Calculated properties

Compound & Case & Theory & Remark & Fermi-level density of states of cation layer 1 [per eV per cation] & Fermi-level density of states of cation layer 2 [per eV per cation] & Fermi-level density of states of cation layer 3 [per eV per cation] & Fermi-level density of states of cation layer 4 [per eV per cation] & Fermi-level density of states of cation layer 5 [per eV per cation] & Fermi-level density of states of cation layer 6 [per eV per cation] \\
\hline
a shorted capacitor of tetragonal (P4mm) PbZr0.5Ti0.5O3 (001) between VN(001) electrodes & 17 cation planes thick, ending in PbO, ordered alloy, rock-salt VN strained to fit the film, abrupt single-domain model, planes counted from the interface that the polarization points away from & r²SCAN+rVV10 & not checked against measurements & 0.069 & 0.11 & 0.0048 & 0.053 & 0.00059 & 0.0092 \\
shorted capacitor of tetragonal (P4mm) BaTiO$_{3}$ (001) on SrO-ended SrRuO$_{3}$(001) and under SrO-ended SrVO$_{3}$(001) & 17 cation planes thick, ending in TiO2, cubic perovskite SrRuO3 and cubic perovskite SrVO3 strained to fit the film, abrupt single-domain model, polarized away from the top interface, planes counted from the interface that the polarization points away from & r²SCAN+rVV10 & not checked against measurements & 0.0069 & 0.00013 & 0.00032 & 4.8e-06 & 1.9e-05 & 2.5e-07 \\
IrAl(001)/PbZr$_{0.5}$Ti$_{0.5}$O$_{3}$(001)/IrAl(001) capacitor (P4mm film, Ir-terminated electrodes) under short-circuit boundary conditions & 16 cation planes thick, ending in (Zr,Ti)O2 below and PbO above, ordered alloy, CsCl-type IrAl strained to fit the film, abrupt single-domain model, polarized toward the top interface, planes counted from the interface that the polarization points away from & r²SCAN+rVV10 & not checked against measurements; the electrode is strained by up to 5.7% & 0.015 & 0.0012 & 0.00029 & 2.5e-05 & 7.8e-06 & 6.4e-07 \\
short-circuited CoSi$_{2}$(111)/wz-Zn$_{0.67}$Mg$_{0.33}$O(0001)/CoSi$_{2}$(111) heterostructure with each electrode terminated by its Si plane & 8 cation planes thick, ordered alloy with zigzag chains of the rarer cation, fluorite-type CoSi2 strained to fit the film, single domain, planes counted from the interface that the polarization points away from & r²SCAN+rVV10 & not checked against measurements; an electrode reconstructed; an interface reacted & 0.024 & 0.0016 & 0.00026 & 5.3e-05 & 2.4e-05 & 9.1e-05 \\
a shorted capacitor of polar (Pca21) Hf0.5Zr0.5O2 (001) between Ti-ended TiN(111) electrodes & 8 cation planes thick, ordered alloy, rock-salt TiN strained to fit the film, single domain, polarization counted from cubic fluorite, with Ge in place of all the outermost cations at its top interface, polarized toward the top interface, planes counted from the interface that the polarization points away from & r²SCAN+rVV10 & not checked against measurements; an interface reacted & 0.18 & 0.0088 & 0.00092 & 7.3e-05 & 5e-05 & 0.00048 \\
short-circuited ZrN(111)/wz-Zn$_{0.67}$Mg$_{0.33}$O(0001)/ZrN(111) heterostructure with each electrode terminated by its Zr plane & 8 cation planes thick, ordered alloy with zigzag chains of the rarer cation, rock-salt ZrN strained to fit the film, single domain, planes counted from the interface that the polarization points away from & r²SCAN+rVV10 & not checked against measurements; an interface reacted & 0.11 & 0.0087 & 0.0021 & 0.0034 & 0.0045 & 0.0050 \\
short-circuited RuO$_{2}$(100)/Hf$_{0.5}$Zr$_{0.5}$O$_{2}$(001)/RuO$_{2}$(100) capacitor with a polar Pca2_1 film and O-terminated electrodes & 8 cation planes thick, ordered alloy, rutile RuO2 strained to fit the film, abrupt single-domain model, polarization counted from cubic fluorite, with 1 O added for each outermost cation at its top interface, polarized toward the top interface, planes counted from the interface that the polarization points away from & r²SCAN+rVV10 & not checked against measurements & 0.044 & 0.0033 & 0.00073 & 0.00034 & 0.0012 & 0.0017 \\
short-circuited TaN(111)/Hf$_{0.5}$Zr$_{0.5}$O$_{2}$(001)/TaN(111) capacitor with a polar Pca2_1 film and Ta-terminated electrodes & 8 cation planes thick, ordered alloy, rock-salt TaN strained to fit the film, abrupt single-domain model, polarization counted from cubic fluorite, with 1 O added for each outermost cation at its top interface, polarized toward the top interface, planes counted from the interface that the polarization points away from & r²SCAN+rVV10 & not checked against measurements; an electrode reconstructed & 0.32 & 0.016 & 0.0018 & 0.00020 & 0.00016 & 0.0014 \\
a shorted capacitor of wurtzite Al0.67Sc0.33N (0001) between Ti-ended TiN(111) electrodes & 8 cation planes thick, ordered alloy with zigzag chains of the rarer cation, rock-salt TiN strained to fit the film, single domain, with Y in place of all the outermost cations at its top interface, polarized toward the top interface, planes counted from the interface that the polarization points away from & r²SCAN+rVV10 & not checked against measurements; the electrode is strained by up to 5.6%; an interface reacted & 0.060 & 0.0076 & 0.00083 & 0.00018 & 0.00066 & 0.0060 \\
short-circuited Ru(0001)/HfO$_{2}$(001)/Ru(0001) capacitor with a polar Pca2_1 film & 8 cation planes thick, hcp Ru strained to fit the film, abrupt single-domain model, polarization counted from cubic fluorite, polarized from bottom to top, with one O moved from the film's outermost layer into the electrode at the top interface, one per 79 Å², neutral cell, planes counted from the interface that the polarization points away from & r²SCAN+rVV10 & not checked against measurements; the electrode is strained by up to 6.4% & 0.071 & 0.0041 & 0.00026 & 2.2e-05 & 5.3e-05 & 0.00059 \\
short-circuited CoSi$_{2}$/o-Hf$_{0.5}$Zr$_{0.5}$O$_{2}$/CoSi$_{2}$ heterostructure (polar Pca2_1 phase, Si-terminated electrodes, all layers (001)-oriented) & 8 cation planes thick, ordered alloy, fluorite-type CoSi2 strained to fit the film, abrupt single-domain model, polarization counted from cubic fluorite, with 1/2 H added for each outermost cation at its top interface, polarized toward the top interface, planes counted from the interface that the polarization points away from & r²SCAN+rVV10 & not checked against measurements; the electrode is strained by up to 5.1% & 0.065 & 0.0071 & 0.00026 & 2.1e-05 & 5.1e-05 & 0.00041 \\
short-circuited Au(111)/Hf$_{0.5}$Zr$_{0.5}$O$_{2}$(001)/Au(111) capacitor with a polar Pca2_1 film & 8 cation planes thick, ordered alloy, fcc Au strained to fit the film, abrupt single-domain model, polarization counted from cubic fluorite, polarized from bottom to top, with one O moved from the film's outermost layer into the electrode at the top interface, one per 79 Å², neutral cell, planes counted from the interface that the polarization points away from & r²SCAN+rVV10 & not checked against measurements; an electrode reconstructed; the defect may be spread over several sites & 0.011 & 0.00088 & 5.9e-05 & 7e-06 & 2.4e-05 & 0.00026 \\